Simulation summary

r2SCAN run on Cu2ZnZrSSe3 [P1] finished: reciprocal of the direction-averaged inverse hole effective mass = 0.678 m0
r2SCAN run on CdMgS3Zn [P63mc] finished: calculated Eg = 2.3 eV